{"compound": "ferroelectric orthorhombic HfO2", "system": "Si replacing Hf (SiHf), charge -1, spin 1/2, about C1 symmetry, nucleus: Si with 3 O at 1.68 to 1.71 Å, part of the defect and with the most spin", "method": "PBEsol on HSE06 geometries", "remark": "the electron may be partly the host's own", "Voronoi spin population of the atom [electrons]": 0.552}
{"compound": "diamond cubic Si", "system": "pair made of C at a substitutional site and a C interstitial (C_Si–C_i), charge 0, spin 1, about D2d symmetry, nucleus: Si with 1 C at 1.90 Å and 3 Si at 2.35 to 2.43 Å, 1.9 Å from the atom with the most spin, mean of 4 alike", "method": "DD-PBE0 on HSE06 geometries", "Voronoi spin population of the atom [electrons]": 0.055}